1. Cd₃SSeTe (space group P3m1), under biaxial strain of -1.5% in the (0001) plane: r²SCAN cell parameter a 4.310 angstrom, unit cell dimension c 10.88 angstrom, ρ 5.463 g/cm3, mean nearest-neighbor separation 2.623 angstrom, shortest Se–neighbor distance in the first coordination shell 2.654 angstrom, largest Se–ligand distance in the first coordination shell 2.658 angstrom
2. HgZnSSe (space group R3m), +1% biaxial strain in the (0001) plane: PBEsol volume 24 Å3/atom
3. ordered CaCl$_{0.4}$Br$_{1.6}$ (space group P4/n): PBE formation enthalpy -2.2 eV/atom
4. Nb4C3N (space group Pm-3m): RPBE bulk modulus 289 GPa